Simulation summary

BiSeI (space group Pnma) / LDA / conduction-band effective mass 0.23 m0
VMo2GeSi5 (0 1 0) (space group Cm), film 6.8 angstroms in thickness / r2SCAN (remark: doubtful: it includes the strain energy of another functional's geometry) / surface energy σ 2.07 J/m²
Si2CGe (11-20) (space group R3m), film 3.5 angstroms in thickness / WC / VBM depth below vacuum 4.75 eV
wurtzite MgSe (10-10) (space group P63mc), film 11.0 angstroms in thickness / HSE06@PBE / E_vac − E_CBM 3.29 eV
SnGe2C3 (0 1 0) (space group Imm2), 20.0 Å thick hydrogen-passivated film / r2SCAN / VBM depth below vacuum 4.34 eV
alpha-CdIn2Se4, substitutional P on the Se site (P_Se), 1-in-16 replacement / HSE06@PBE / computed max. energy gap near EF 1.366 eV / computed E_gap (HOMO-LUMO) 1.366 eV / total magnetic moment per cell 1 Bohr magnetons / maximum local spin moment 0.277 Bohr magnetons; vs observed: undoped CdIn2Se4 (α, P-42m): band gap 1.51 eV (300 K, indirect, absorption)
indium aluminum phosphide In2Al3P5 (space group Cm), neutral vacancy on the P sublattice (V_P) (site 1 of 3), 30-atom supercell / PBEsol / average outward displacement of the defect's nearest neighbors -0.186 Å / maximum displacement of a host atom from its unrelaxed position 0.809 Å
CdHgSTe (space group R3m), P substituting for S, 1 in 7 / LDA / computed E_gap (HOMO-LUMO) 0.000 eV
Cu3TeS3Cl (space group Cm), neutral S vacancy (site 2 of 2), under +0.5% of biaxial strain in the (11-20) plane, 32-atom cell, from the pure elements / PBE / defect formation energy 0.95 eV
Mn2P2SeS5, sheet / PBE (remark: not the ground state; doubtful: it includes the strain energy of another functional's geometry) / alloy formation energy referenced to the corresponding MnPSe3 and MnPS3 sheets 1.891 meV per atom
Ca2WSeO8 (space group I-4) / PET-OMAD-S (machine-learned potential) / shear modulus (VRH average) 36.89 GPa / Hill-averaged Young's modulus 96.62 GPa / highest phonon frequency at q = 0 for the cell used in the calculation 902.3 cm⁻¹ / formation energy referenced to the I41/a phases of CaSeO4 and CaWO4 -2.906 meV per atom / polycrystalline Poisson's ratio ν (Hill average) 0.310 / polycrystalline longitudinal elastic wave velocity vl 5.075 km s⁻¹
niobium molybdenum tantalum sulfide NbMo2TaS8 (space group P-6m2), neutral S on the Mo site (S_Mo), 36-atom supercell / PBE+D3(BJ) / average outward displacement of the defect's nearest neighbors 0.073 Å / maximum displacement of a host atom from its unrelaxed position 0.126 Å
Ta3AsP2 (space group Cm) / MACE-MPA-0 (machine-learned potential) / Debye temperature derived from elastic moduli 429.6 K
Fe2Ni4LiZnAl4 (space group Pm) / PBE / cell volume per atom 11.9 Å3/atom
Nb2AsP (1 0 0) (space group Pmm2), film 15.2 angstroms in thickness / PBEsol / surface energy σ 2.62 J/m²
WSTe (space group R3m), sheet, 4 layers / PBE+D3(BJ) / average nearest-neighbor distance 2.524 Å / z_max − z_min of the atomic positions 22.91 Å / average spacing between neighboring layers 6.500 Å